Relaxed structures from a DFT study of a Si vacancy near the interface of Si3N4 on Si(111)

They can include metastable forms and reference structures, such as a clean host or a free molecule. Learned potentials proposed many of the starting structures, and made any amorphous part.

A periodic cell (H25N83Si171, charge +2), relaxed in r2SCAN:
279
Lattice="11.5491 0 0 0 13.3358 0 -0.9832 0.6514 26.3475" pbc="T T T"
Si 7.431 6.512 0.441
Si 1.612 3.401 0.474
Si 11.142 6.692 0.452
Si 3.617 6.935 0.554
Si 11.223 0.319 0.719
Si 5.275 3.609 0.691
Si 1.791 10.191 0.656
Si 5.686 10.218 0.708
Si 3.489 0.197 0.766
Si 9.319 10.246 0.913
Si 9.345 3.395 0.989
Si 7.492 0.191 1.138
Si 1.644 5.702 1.153
Si 11.316 9.011 1.237
Si 7.474 8.861 1.373
Si 3.687 9.107 1.45
Si 5.442 5.772 1.51
Si 1.571 12.405 1.483
Si 5.463 12.417 1.531
Si 3.481 2.396 1.555
Si 7.258 2.487 1.585
Si 9.326 5.676 1.58
Si 11.328 2.422 1.7
Si 9.434 12.427 1.787
Si 1.665 5.713 3.632
Si 11.322 9.031 3.7
Si 7.444 8.992 3.773
Si 3.631 9.068 3.806
Si 3.546 2.406 3.894
Si 7.38 2.437 3.921
Si 9.35 5.738 3.912
Si 5.501 5.766 3.866
Si 1.624 12.411 3.851
Si 5.477 12.423 3.867
Si 11.302 2.398 4.006
Si 9.423 12.401 4.065
Si 1.685 7.918 4.521
Si 3.551 4.638 4.599
Si 11.318 4.65 4.621
Si 9.396 7.974 4.609
Si 3.565 11.287 4.596
Si 7.415 11.261 4.57
Si 1.663 1.273 4.73
Si 5.475 1.303 4.675
Si 9.325 1.318 4.713
Si 7.411 4.65 4.672
Si 5.518 7.97 4.662
Si 11.329 11.223 4.672
Si 1.686 7.925 6.917
Si 3.581 11.293 6.937
Si 7.403 11.274 6.939
Si 5.487 1.305 7.017
Si -0.244 4.639 6.986
Si 3.554 4.626 6.981
Si 7.427 4.654 7.005
Si 5.503 7.973 7.014
Si 9.369 7.968 6.974
Si -0.236 11.289 7.01
Si 1.667 1.285 7.074
Si 9.339 1.296 7.055
Si 1.684 10.158 7.708
Si 9.348 10.21 7.709
Si -0.273 0.193 7.829
Si 1.644 3.519 7.846
Si 5.514 3.54 7.788
Si 9.344 3.525 7.784
Si -0.249 6.848 7.753
Si 3.596 6.819 7.791
Si 7.426 6.867 7.777
Si 5.487 10.208 7.784
Si 3.599 13.485 7.785
Si 7.394 13.511 7.8
Si 1.683 10.179 10.028
Si 9.321 10.232 10.03
Si 9.338 3.513 10.116
Si 5.556 3.552 10.129
Si -0.256 6.833 10.097
Si 7.399 6.871 10.125
Si 5.488 10.211 10.143
Si 7.38 13.414 10.146
Si 3.606 13.48 10.116
Si 1.619 3.533 10.225
Si 3.62 6.764 10.157
Si -0.26 13.554 10.2
Si -0.273 9.114 10.719
Si 3.656 2.365 10.845
Si 3.559 9.019 10.832
Si 7.436 9.102 10.839
Si 9.308 5.742 10.865
Si 1.688 12.396 10.885
Si 9.361 12.437 10.924
Si 1.666 5.763 11.018
Si -0.348 2.423 11.13
Si 5.582 5.711 11.113
Si 5.448 12.407 11.12
Si -0.268 9.113 13.003
Si 3.618 2.34 13.146
Si 3.446 9.042 13.141
Si 9.405 5.85 13.185
Si 7.397 9.088 13.153
Si 1.654 12.466 13.22
Si 9.34 12.376 13.251
Si 1.764 5.803 13.406
Si -0.355 2.588 13.566
Si 5.522 5.781 13.57
Si 5.366 12.261 13.554
Si 9.379 8.095 13.882
Si -0.212 11.275 13.912
Si 1.631 1.383 14.025
Si 5.418 8.138 14.001
Si 7.429 11.237 14.044
H 7.416 3.38 14.1
Si 3.617 4.455 14.115
Si 1.519 8.057 14.089
Si -0.25 5.038 14.244
Si 3.353 11.105 14.175
Si 9.558 1.044 14.449
Si 5.195 1.081 14.454
Si 7.625 5.043 14.468
Si 7.361 1.974 14.909
H 7.609 11.025 15.512
N 9.69 8.236 15.596
N 5.402 8.728 15.621
N 0.172 11.199 15.638
N 1.869 1.48 15.742
N 3.502 3.842 15.706
N 1.048 8.421 15.808
N 3.009 10.451 15.817
N -0.536 5.875 15.851
N 9.952 13.533 15.927
H 9.342 9.098 16.006
N 8.093 4.928 16.11
N 4.648 1.124 16.163
H 6.176 8.405 16.199
Si -0.418 7.63 16.337
Si 1.35 10.093 16.341
H 1.49 0.75 16.353
Si 3.268 2.218 16.363
N 7.062 2.315 16.578
H -0.363 3.125 16.608
Si 4.319 9.59 16.64
Si 9.751 5.024 16.703
Si -0.519 12.349 16.716
N 10.223 3.366 16.819
N 7.085 13.042 17.241
Si 8.831 13.298 17.233
Si 7.073 3.955 17.253
Si 3.986 4.386 17.288
Si 5.938 1.176 17.353
N 5.598 4.612 17.491
H 3.24 7.643 17.509
H 8.225 7.786 17.548
H 3.544 12.474 17.605
H 1.971 5.449 17.682
N 5.242 10.591 17.671
N 9.72 11.865 17.706
N 3.674 8.518 17.794
N 0.698 13.047 17.755
N 3.212 2.879 17.921
N 2.919 5.543 18.032
N 1.008 10.401 18.034
Si 6.635 11.521 18.029
N 10.853 8.156 18.058
H 0.361 0.56 18.204
N 9.641 5.779 18.238
Si 9.635 2.704 18.283
N 9.377 1.035 18.434
Si 9.307 7.408 18.451
N 7.862 10.362 18.533
N 3.248 12.165 18.526
N 8.132 3.573 18.61
Si 1.591 11.929 18.738
N 5.161 1.471 19.008
H 10.163 5.354 18.996
H 0.164 3.499 19.132
Si 0.104 9.337 19.059
Si 4.486 11.17 19.188
Si 9.259 11.19 19.174
Si 4.45 8.382 19.306
N -0.608 2.907 19.411
N 6.142 8.114 19.362
H 7.338 1.048 19.539
Si 3.759 2.563 19.47
N 5.915 12.098 19.464
Si 3.073 5.583 19.746
Si 7.349 9.257 19.684
H 1.678 1.639 19.928
Si 8.695 0.658 19.957
N 8.489 7.778 20.014
N 10.358 10.137 20.028
N 3.719 7.124 20.146
Si 7.78 4.173 20.157
Si 5.606 13.608 20.165
N 4.06 4.166 20.268
N 6.601 5.415 20.265
N 4.156 9.822 20.266
N 8.612 12.322 20.327
N 1.204 9.004 20.363
N 2.45 1.969 20.501
N 1.525 6.114 20.527
Si 6.832 7.012 20.469
N 1.52 11.965 20.46
Si 2.215 7.687 20.835
H 9.079 7.887 20.848
N 9.275 4.52 20.915
Si 10.38 3.162 20.996
N 9.173 1.822 21.146
N 6.77 3.241 21.223
Si 5.505 4.418 21.218
N 7.213 9.938 21.221
N 4.389 12.96 21.253
Si 1.38 10.488 21.391
N 6.582 0.663 21.57
Si 2.79 12.509 21.628
Si 7.757 11.546 21.732
N 0.335 3.916 21.768
Si 10.228 10.098 21.806
Si 0.664 5.576 21.895
Si 7.615 1.972 21.973
Si 3.788 9.646 22.041
N 6.531 7.356 22.138
Si 2.08 1.95 22.211
N 2.765 10.934 22.348
N 2.746 8.256 22.378
Si 9.424 5.043 22.506
N 10.707 6.212 22.506
N 0.165 10.434 22.532
Si 6.617 8.973 22.555
N 9.137 11.169 22.618
Si 5.502 13.141 22.569
N 9.615 8.698 22.767
N 2.435 13.67 22.775
N 5.184 4.994 22.86
N 6.543 11.896 23.011
H 2.605 5.478 23.097
N 5.094 9.548 23.074
N 0.6 1.92 23.178
N 3.337 2.694 23.242
N 8.052 5.509 23.308
N 1.687 5.884 23.278
N 9.953 3.621 23.389
Si 6.454 6.115 23.383
Si 0.103 3.528 23.474
Si 10.492 7.474 23.647
N 7.818 1.916 23.665
Si 1.984 7.543 23.773
Si 8.918 9.923 23.808
Si 3.308 1.077 24.03
Si 4.391 3.858 23.993
N 4.973 13.914 24.009
N 0.434 8.204 24.138
N 7.299 9.534 24.092
Si 5.955 10.658 24.076
Si 0.212 9.944 24.189
Si 6.363 1.539 24.556
Si 9.129 2.679 24.578
Si 0.589 1.712 24.887
N 5.608 2.999 24.866
N 10.191 10.175 24.92
Si 8.356 5.707 24.989
H 3.921 7.974 24.957
H 2.058 11.185 24.974
N 0.636 3.493 25.148
N 6.731 6.454 25.145
N 9.683 6.877 25.12
H 6.294 3.677 25.197
N 2.975 7.665 25.165
H 4.948 12.264 25.211
N 10.353 1.475 25.342
H 3.337 5.558 25.309
N 1.156 10.834 25.272
H 10.155 11.119 25.289
N 2.165 1 25.379
N 3.864 4.696 25.381
N 5.059 11.261 25.374
N 8.546 4.045 25.588
H 7.668 13.329 25.59
H 8.141 11.29 25.825
N 7.077 0.772 25.856

A periodic cell (H25N83Si171, charge -4), relaxed in r2SCAN:
279
Lattice="11.5491 0 0 0 13.3358 0 -0.9832 0.6514 26.3475" pbc="T T T"
Si 1.602 3.394 0.505
Si 7.409 6.528 0.451
Si 11.136 6.699 0.479
Si 3.606 6.931 0.569
Si 5.267 3.612 0.722
Si 1.781 10.193 0.677
Si 5.684 10.205 0.726
Si 3.492 0.195 0.785
Si 11.218 0.319 0.75
Si 9.317 10.241 0.949
Si 9.334 3.389 1.007
Si 7.485 0.189 1.161
Si 1.638 5.699 1.17
Si 11.318 9.003 1.305
Si 7.472 8.85 1.399
Si 5.436 5.777 1.535
Si 3.681 9.104 1.468
Si 1.575 12.407 1.508
Si 3.476 2.392 1.584
Si 7.254 2.482 1.619
Si 9.308 5.677 1.582
Si 5.464 12.405 1.554
Si 11.315 2.419 1.733
Si 9.432 12.429 1.82
Si 1.676 5.702 3.651
Si 11.321 9.025 3.748
Si 7.44 8.993 3.796
Si 3.634 9.066 3.829
Si 3.548 2.403 3.926
Si 9.36 5.724 3.928
Si 5.506 5.759 3.893
Si 1.621 12.411 3.882
Si 5.48 12.415 3.894
Si 7.374 2.435 3.955
Si 11.295 2.401 4.044
Si 9.414 12.411 4.101
Si 1.695 7.906 4.545
Si 3.564 4.636 4.639
Si 9.393 7.962 4.629
Si 3.566 11.281 4.621
Si 7.417 11.251 4.613
Si 5.474 1.292 4.712
Si 7.42 4.645 4.709
Si 11.334 4.652 4.656
Si 5.523 7.962 4.685
Si 11.324 11.226 4.702
Si 1.661 1.272 4.76
Si 9.319 1.324 4.772
Si 1.7 7.908 6.948
Si -0.25 4.609 7.02
Si 3.62 4.588 7.027
Si 7.445 4.615 7.046
Si 5.523 7.962 7.04
Si 9.377 7.956 7
Si -0.241 11.293 7.043
Si 3.586 11.288 6.969
Si 7.415 11.316 6.981
Si 1.669 1.286 7.107
Si 5.51 1.297 7.053
Si 9.301 1.319 7.122
Si 1.685 10.15 7.723
Si 9.341 10.195 7.729
Si -0.233 6.829 7.767
Si 3.616 6.797 7.811
Si 7.442 6.836 7.8
Si 5.503 10.198 7.801
Si 3.605 13.487 7.813
Si -0.292 0.206 7.854
Si 1.669 3.528 7.87
Si 5.551 3.505 7.895
Si 9.37 3.542 7.899
Si 7.378 13.5 7.92
Si 1.69 10.195 10.049
Si -0.223 6.843 10.119
Si 9.326 10.277 10.058
Si -0.328 0.261 10.23
Si 5.978 3.248 10.234
Si 9.068 3.461 10.247
Si 3.69 6.714 10.187
Si 7.447 6.831 10.152
Si 5.481 10.199 10.169
Si 3.603 13.491 10.15
Si 7.25 0.454 10.301
Si 1.659 3.476 10.257
Si -0.269 9.118 10.694
Si 3.756 2.408 10.773
Si 9.388 5.702 10.831
Si 3.563 8.983 10.81
Si 7.444 9.079 10.819
Si 1.646 12.43 10.856
Si 9.221 12.508 10.862
Si 1.702 5.734 10.986
Si -0.404 2.527 11.052
Si 5.64 5.567 11.051
Si 5.474 12.385 11.074
Si -0.281 9.082 12.985
Si 3.655 2.335 13.085
Si 3.486 9.038 13.126
Si 7.4 9.085 13.142
Si 9.336 5.773 13.167
Si 9.36 12.385 13.189
Si 1.664 12.459 13.196
Si 1.783 5.782 13.384
Si -0.336 2.55 13.495
Si 5.634 5.693 13.503
Si 5.401 12.343 13.52
Si 7.469 2.247 13.586
Si 9.361 8.021 13.848
Si -0.217 11.263 13.861
Si 1.67 1.397 13.967
Si 1.533 8.048 14.041
Si 5.443 8.057 13.964
Si 7.442 11.256 14.001
Si 3.671 4.461 14.062
Si 3.4 11.128 14.138
Si -0.26 5.012 14.166
Si 9.471 1.093 14.314
Si 5.382 1.234 14.339
Si 7.638 4.563 14.339
H 7.613 11.04 15.479
N 9.677 8.216 15.58
N 5.374 8.66 15.606
N 0.144 11.21 15.619
N 1.936 1.491 15.698
N 3.56 3.873 15.686
H 7.182 2.132 15.82
N -0.54 5.867 15.813
N 1.042 8.422 15.787
N 3.004 10.45 15.803
H 9.398 9.131 15.923
N 9.883 13.584 15.875
N 4.756 1.197 16.096
N 8.089 4.819 16.06
H 6.125 8.311 16.197
H 1.542 0.775 16.309
Si 3.343 2.232 16.293
Si -0.422 7.605 16.28
Si 1.332 10.099 16.295
H -0.329 3.124 16.592
Si 9.721 5.007 16.625
Si 4.307 9.563 16.595
Si -0.572 12.395 16.644
N 7.144 2.252 16.845
N 10.286 3.393 16.873
Si 8.788 13.36 17.192
Si 7.107 3.941 17.27
Si 4.036 4.382 17.269
N 7.063 13.011 17.273
Si 5.939 1.152 17.363
H 3.226 7.634 17.496
H 8.181 7.839 17.534
N 5.632 4.614 17.56
H 3.528 12.448 17.579
H 1.995 5.41 17.657
N 5.234 10.558 17.66
N 9.693 11.904 17.676
N 0.671 13.042 17.721
N 3.668 8.504 17.782
N 3.246 2.866 17.888
N 2.932 5.517 18.033
N 10.843 8.159 18.04
N 1.01 10.39 18.016
Si 6.625 11.502 18.017
H 0.363 0.567 18.165
N 9.601 5.801 18.164
Si 9.652 2.716 18.291
N 9.396 1.04 18.442
Si 9.287 7.424 18.385
N 7.86 10.356 18.531
N 3.232 12.153 18.506
N 8.187 3.616 18.66
Si 1.566 11.927 18.696
H 10.205 5.413 18.879
N 5.127 1.428 19.032
Si 0.093 9.336 19.025
Si 9.255 11.212 19.135
H 0.157 3.51 19.173
Si 4.466 11.143 19.152
Si 4.442 8.368 19.287
Si 3.758 2.541 19.442
N 6.136 8.107 19.37
H 7.336 1.067 19.549
N -0.589 2.885 19.452
N 5.893 12.058 19.471
Si 3.078 5.563 19.738
Si 7.353 9.249 19.674
Si 8.698 0.665 19.94
H 1.617 1.76 19.918
N 8.485 7.774 19.991
N 10.354 10.155 20.009
N 3.71 7.113 20.138
Si 7.799 4.176 20.182
Si 5.587 13.574 20.166
N 4.058 4.149 20.28
N 6.611 5.41 20.3
N 4.136 9.806 20.252
N 8.6 12.325 20.314
N 1.185 8.992 20.353
N 1.514 11.959 20.437
N 2.431 1.962 20.493
N 1.523 6.098 20.538
Si 6.839 7.009 20.47
Si 2.206 7.679 20.824
H 9.093 7.878 20.81
Si 10.375 3.152 21.02
N 9.287 4.518 20.957
N 9.174 1.806 21.165
N 6.776 3.233 21.242
Si 5.505 4.404 21.223
N 7.206 9.931 21.212
N 4.378 12.948 21.268
Si 1.366 10.483 21.367
N 6.575 0.643 21.57
Si 2.774 12.506 21.613
Si 7.745 11.548 21.709
N 0.347 3.907 21.803
Si 10.22 10.103 21.783
Si 0.673 5.568 21.919
Si 7.612 1.952 21.977
Si 3.779 9.643 22.021
N 6.536 7.352 22.141
Si 2.066 1.949 22.208
N 2.749 10.927 22.331
N 2.744 8.253 22.366
Si 9.429 5.035 22.544
N -0.831 6.2 22.54
Si 6.609 8.972 22.544
N 0.156 10.444 22.518
N 9.124 11.167 22.599
Si 5.493 13.133 22.573
N 9.618 8.698 22.752
N 2.426 13.665 22.768
N 5.182 4.988 22.866
N 6.536 11.886 23.009
H 2.628 5.499 23.099
N 5.085 9.549 23.058
N 0.592 1.901 23.195
N 3.329 2.688 23.243
N 8.059 5.511 23.335
N 1.706 5.892 23.288
N 9.951 3.603 23.409
Si 6.458 6.11 23.394
Si 0.099 3.507 23.501
N 7.815 1.892 23.673
Si 10.49 7.481 23.658
Si 1.991 7.554 23.775
Si 8.912 9.922 23.791
Si 3.295 1.07 24.032
Si 4.386 3.852 24.002
N 4.962 13.907 24.007
N 0.439 8.216 24.119
N 7.294 9.531 24.076
Si 5.947 10.65 24.075
Si 0.204 9.954 24.182
Si 6.357 1.523 24.565
Si 9.12 2.666 24.601
Si 0.582 1.696 24.911
N 5.605 2.986 24.855
N 10.181 10.16 24.895
Si 8.347 5.717 25.031
H 3.926 7.973 24.975
H 2.044 11.184 24.994
N 6.715 6.457 25.144
N 9.68 6.895 25.126
N 0.634 3.479 25.165
H 6.276 3.659 25.221
N 2.973 7.682 25.168
H 4.961 12.251 25.231
H 3.322 5.535 25.325
N 1.133 10.844 25.275
N 2.164 0.987 25.384
N 10.344 1.463 25.355
N 3.864 4.683 25.392
H 10.132 11.058 25.36
N 5.051 11.243 25.373
N 8.536 4.036 25.598
H 7.68 13.335 25.618
H 8.153 11.272 25.85
N 7.056 0.756 25.867

A periodic cell (H25N83Si171, charge -3, net moment 1 μB), relaxed in r2SCAN:
279
Lattice="11.5491 0 0 0 13.3358 0 -0.9832 0.6514 26.3475" pbc="T T T"
Si 7.423 6.519 0.45
Si 1.611 3.394 0.497
Si 11.142 6.689 0.47
Si 3.617 6.93 0.561
Si 11.223 0.316 0.744
Si 5.273 3.606 0.711
Si 1.784 10.188 0.667
Si 5.685 10.208 0.718
Si 3.493 0.192 0.779
Si 9.319 10.241 0.937
Si 9.341 3.392 1.004
Si 7.491 0.188 1.153
Si 1.647 5.699 1.172
Si 11.317 9.002 1.294
Si 7.472 8.855 1.398
Si 5.442 5.771 1.531
Si 3.683 9.102 1.465
Si 1.574 12.402 1.507
Si 3.48 2.39 1.581
Si 7.258 2.482 1.616
Si 9.318 5.676 1.593
Si 5.466 12.407 1.55
Si 11.322 2.42 1.73
Si 9.432 12.424 1.82
Si 1.679 5.704 3.655
Si 11.325 9.026 3.744
Si 7.449 8.995 3.801
Si 3.638 9.065 3.827
Si 3.55 2.402 3.923
Si 9.36 5.726 3.936
Si 5.512 5.757 3.893
Si 1.627 12.409 3.882
Si 5.485 12.418 3.891
Si 7.38 2.432 3.954
Si 11.299 2.4 4.04
Si 9.42 12.408 4.1
Si 3.564 4.634 4.644
Si 1.697 7.911 4.551
Si 9.395 7.963 4.64
Si 3.57 11.283 4.626
Si 7.417 11.256 4.619
Si 5.475 1.294 4.712
Si 7.421 4.643 4.72
Si 11.334 4.653 4.659
Si 5.526 7.963 4.689
Si 11.327 11.225 4.709
Si 1.662 1.272 4.765
Si 9.323 1.323 4.777
Si -0.252 4.616 7.02
Si 3.61 4.592 7.032
Si 1.7 7.912 6.952
Si 5.523 7.963 7.045
Si 9.378 7.958 7.01
Si -0.243 11.29 7.049
Si 3.587 11.291 6.973
Si 7.407 11.316 6.989
Si 1.666 1.285 7.112
Si 5.511 1.295 7.051
Si 9.305 1.32 7.126
Si 7.451 4.612 7.056
Si 1.685 10.153 7.73
Si 9.336 10.199 7.735
Si -0.232 6.834 7.773
Si 3.615 6.801 7.815
Si 7.441 6.837 7.806
Si 5.499 10.197 7.808
Si 3.604 13.488 7.817
Si -0.292 0.204 7.859
Si 1.662 3.529 7.87
Si 5.547 3.503 7.888
Si 9.376 3.54 7.909
Si 7.379 13.509 7.928
Si -0.228 6.853 10.125
Si 1.692 10.189 10.056
Si 9.312 10.284 10.064
Si -0.326 0.26 10.234
Si 5.919 3.242 10.231
Si 3.694 6.715 10.188
Si 7.447 6.822 10.158
Si 5.486 10.21 10.175
Si 3.596 13.489 10.155
Si 7.245 0.485 10.309
Si 9.084 3.445 10.253
Si 1.651 3.495 10.255
Si -0.277 9.127 10.7
Si 3.729 2.405 10.785
Si 9.391 5.696 10.834
Si 3.571 8.987 10.818
Si 7.438 9.074 10.826
Si 1.645 12.424 10.863
Si 9.215 12.525 10.869
Si 1.701 5.749 10.993
Si -0.397 2.522 11.058
Si 5.642 5.554 11.06
Si 5.472 12.401 11.087
Si -0.285 9.083 12.99
Si 3.647 2.334 13.095
Si 3.484 9.039 13.132
Si 7.396 9.084 13.148
Si 9.334 5.772 13.168
Si 9.356 12.387 13.194
Si 1.661 12.459 13.202
Si 1.782 5.786 13.388
Si -0.338 2.554 13.501
Si 5.631 5.689 13.509
Si 5.397 12.345 13.53
Si 7.464 2.241 13.585
Si 9.357 8.02 13.851
Si -0.22 11.263 13.864
Si 1.664 1.396 13.975
Si 1.531 8.05 14.045
Si 5.439 8.055 13.97
Si 7.439 11.257 14.004
Si 3.666 4.461 14.065
Si 3.396 11.128 14.144
Si -0.26 5.014 14.168
Si 9.47 1.094 14.318
Si 5.376 1.235 14.345
Si 7.636 4.561 14.336
H 7.611 11.041 15.48
N 9.675 8.213 15.581
N 5.369 8.653 15.611
N 0.142 11.212 15.619
N 1.932 1.489 15.703
N 3.554 3.872 15.687
H 7.179 2.128 15.818
N -0.541 5.865 15.811
N 1.039 8.423 15.787
N 3.002 10.45 15.805
H 9.391 9.126 15.928
N 9.88 13.583 15.875
N 4.752 1.199 16.098
N 8.086 4.816 16.054
H 6.114 8.295 16.206
H 1.536 0.777 16.317
Si 3.339 2.232 16.297
Si -0.423 7.604 16.283
Si 1.329 10.1 16.298
H -0.326 3.13 16.595
Si 9.717 5.006 16.62
Si 4.304 9.562 16.599
Si -0.573 12.396 16.646
N 7.142 2.25 16.842
N 10.28 3.389 16.858
Si 8.784 13.357 17.191
Si 7.104 3.94 17.266
Si 4.034 4.384 17.269
N 7.059 13.01 17.272
Si 5.938 1.151 17.365
H 3.225 7.633 17.499
H 8.178 7.84 17.533
N 5.63 4.615 17.556
H 3.528 12.448 17.581
H 1.993 5.411 17.659
N 5.232 10.558 17.662
N 9.69 11.903 17.675
N 0.668 13.043 17.724
N 3.664 8.505 17.786
N 3.243 2.867 17.89
N 2.931 5.519 18.031
N 10.842 8.157 18.04
N 1.008 10.391 18.017
Si 6.622 11.502 18.019
H 0.357 0.566 18.169
N 9.599 5.8 18.158
Si 9.647 2.715 18.278
N 9.394 1.04 18.438
Si 9.285 7.423 18.383
N 7.858 10.357 18.531
N 3.231 12.153 18.508
N 8.185 3.615 18.653
Si 1.565 11.928 18.698
H 10.213 5.415 18.867
N 5.128 1.429 19.032
Si 0.093 9.335 19.025
H 0.163 3.506 19.149
Si 9.254 11.211 19.135
Si 4.465 11.143 19.154
Si 4.442 8.368 19.288
Si 3.759 2.54 19.442
N -0.588 2.889 19.432
N 6.135 8.109 19.369
N 5.892 12.058 19.474
H 7.338 1.067 19.552
Si 3.079 5.563 19.736
Si 7.353 9.249 19.673
Si 8.701 0.664 19.939
H 1.619 1.757 19.917
N 8.484 7.772 19.99
N 10.353 10.153 20.009
N 3.712 7.112 20.14
Si 7.799 4.178 20.175
Si 5.588 13.575 20.167
N 4.058 4.148 20.279
N 6.61 5.411 20.297
N 4.135 9.806 20.255
N 8.602 12.325 20.315
N 1.185 8.992 20.353
N 1.514 11.959 20.439
N 2.433 1.959 20.493
N 1.523 6.099 20.533
Si 6.839 7.009 20.466
Si 2.207 7.679 20.821
H 9.093 7.874 20.808
N 9.289 4.516 20.948
Si 10.38 3.154 20.998
N 9.181 1.808 21.161
N 6.779 3.234 21.237
Si 5.506 4.403 21.218
N 7.208 9.931 21.214
N 4.379 12.95 21.272
Si 1.367 10.482 21.366
N 6.577 0.646 21.572
Si 2.775 12.504 21.614
Si 7.748 11.547 21.708
N 0.342 3.907 21.793
Si 10.22 10.101 21.782
Si 0.671 5.568 21.909
Si 7.617 1.955 21.971
Si 3.778 9.643 22.022
N 6.535 7.352 22.14
Si 2.07 1.944 22.205
N 2.749 10.926 22.333
N 2.742 8.25 22.366
Si 9.433 5.033 22.533
N -0.832 6.202 22.53
Si 6.609 8.972 22.543
N 0.156 10.438 22.517
N 9.126 11.166 22.6
Si 5.496 13.133 22.574
N 9.617 8.695 22.755
N 2.427 13.662 22.771
N 5.184 4.987 22.864
N 6.539 11.887 23.01
H 2.622 5.491 23.097
N 5.085 9.548 23.06
N 0.596 1.905 23.192
N 3.332 2.685 23.243
N 8.058 5.507 23.323
N 1.7 5.886 23.284
N 9.956 3.616 23.419
Si 6.458 6.109 23.386
Si 0.102 3.512 23.493
N 7.819 1.9 23.669
Si 10.491 7.476 23.653
Si 1.988 7.548 23.77
Si 8.912 9.92 23.79
Si 3.299 1.068 24.03
Si 4.389 3.851 23.997
N 4.966 13.906 24.013
N 0.437 8.21 24.125
N 7.294 9.529 24.079
Si 5.95 10.65 24.072
Si 0.203 9.949 24.178
Si 6.362 1.527 24.56
Si 9.124 2.671 24.595
Si 0.587 1.701 24.905
N 5.606 2.987 24.859
N 10.181 10.161 24.899
Si 8.35 5.708 25.01
H 3.925 7.976 24.961
H 2.045 11.181 24.984
N 6.724 6.451 25.145
N 9.681 6.882 25.125
N 0.642 3.482 25.161
H 6.282 3.662 25.214
N 2.976 7.674 25.162
H 4.957 12.253 25.221
H 3.333 5.542 25.319
N 1.137 10.838 25.271
H 10.137 11.072 25.339
N 2.165 0.987 25.383
N 10.349 1.467 25.355
N 3.867 4.684 25.388
N 5.057 11.248 25.373
N 8.535 4.038 25.598
H 7.685 13.338 25.609
H 8.154 11.277 25.842
N 7.071 0.766 25.863
